First-principles data

[transition-state theory on r2SCAN+rVV10 (no better than guessing on published processes)] clean ruthenium (0001) versus OH-terminated amorphous Al₂O₃ (7.2 OH/nm²), initial uptake of tricarbonyl(trimethylenemethane)ruthenium after the inhibitor butanal (100 Pa; a full layer wherever it stays), 10 Pa precursor partial pressure (remark: this method missed its lab check on sticking probabilities; first steps on ideal surfaces, not a film's selectivity; one patch of a glass that a learned potential made; the limits are for a further step that takes 1 s or no time; the slab has a lower form; this approach missed its lab check on selectivity; uptake on Al2O3 is rough; uptake on Ru(0001) may be too high): lower limit of log_10[R_uptake(Ru(0001))/R_uptake(Al₂O₃)] at 150 °C = -2.3, lower limit of log_10[R_uptake(Ru(0001))/R_uptake(Al₂O₃)] at 250 °C = -1.8, lower limit of log_10[R_uptake(Ru(0001))/R_uptake(Al₂O₃)] at 350 °C = -1.4, upper limit of log10 of the uptake rate on Ru(0001) over that on Al₂O₃ at 150 °C = 0.0, upper limit of log10 of the uptake rate on Ru(0001) over that on Al₂O₃ at 250 °C = 0.1, upper limit of log10 of the uptake rate on Ru(0001) over that on Al₂O₃ at 350 °C = 1.6